DFT results

wurtzite AlN containing 8.33 at.% chromium relative to total cations (no applied stress, one SQS realization with cell contents Al44Cr4N48) was studied in HSE (remark: the same calculation in r2SCAN+rVV10 missed its lab check), where its ε_xx^∞ (x ⊥ c) equals 4.44 and its high-frequency relative permittivity ε_∞ along c equals 4.69. the gas-phase protolysis Ru(C2H5)Cp(CO)2 + HCOOH → Ru(HCOO)Cp(CO)2 + C2H6 was studied in PW6B95-D3(BJ) on a saddle from the learned potential OrbMol-v2 (remark: not checked against measurements; DFT didn't confirm this saddle), where its electronic energy of the transition state for step 2 of 2 on the singlet pathway relative to the separated reactants equals 95.6 kJ mol⁻¹. hydrolytic cleavage of the aluminum–oxygen bond of the Al2O3 model compound Al(OH)2(H2O)-OAl(OH)2(H2O) by H2O in an aqueous medium (microsolvated by 3 additional waters, hydrolysis in pure water) was studied in ωB97M-V/C-PCM//B3LYP-D4 (remark: this method missed its lab check; includes the metal's uptake of water; the metal may hold too few waters; forms with a further bridge, which can be much lower, were left out), where its complexation free energy at 25 °C (reactant complex minus separated reactants) equals -19.7 kJ mol⁻¹, its Gibbs free energy of activation for Al–O bond cleavage at 25 °C relative to the separated reactants equals 11.2 kJ mol⁻¹ and its product-complex free energy at 25 °C, referenced to the free reactants equals -6.1 kJ mol⁻¹. interstitial H in amorphous InGaZnO4 of low density (4.75 g/cm³) (charge +1, as a hydroxyl whose O is bonded to Zn at 2.12 Å, Zn at 2.13 Å, In at 2.21 Å, with the next O 1.74 Å from H) was studied in r²SCAN (remark: a learned potential made the glass; this method's wavenumbers just missed their lab check), where its harmonic vibrational frequency of the O-H stretch equals 3108 cm⁻¹, its oxygen–hydrogen bond length equals 0.996 Å and its H Bader charge equals 0.61 e.